Computed values

compound  space group  functional  calculated band gap [eV]
AgZn2AlTe4  #121  DFT (PBEsol)  1.1